DFT results

calcium fluoride (space group No. 136) by MS-B86bl => hole effective mass (harmonic mean over directions) 4.772 mₑ
ZnBa2O3 (space group No. 164) by DFT (PBEsol) => hole effective mass (harmonic mean over directions) 0.941 mₑ
MoY2O6 (space group No. 68) by DFT (PBEsol) (remark: doubtful) => hole effective mass (harmonic mean over directions) 1.553 mₑ
C5H8N4O4 (space group No. 9), at 2 GPa by rVV10 => hole effective mass (harmonic mean over directions) 2.711 mₑ
GaCd2LiS4 (space group No. 82) by GLLB-SC => hole effective mass (harmonic mean over directions) 0.582 mₑ
β-yttrium sulfide fluoride by r2SCAN meta-GGA => hole effective mass (harmonic mean over directions) 0.648 mₑ
C14H8O2 (space group No. 14), at 1 GPa by r2SCAN+D3(BJ) (remark: doubtful) => hole effective mass (harmonic mean over directions) 3.610 mₑ
InMoO4 (space group No. 65) by MS2 => hole effective mass (harmonic mean over directions) 1.482 mₑ, largest atomic spin magnetic moment 0.904 μ_B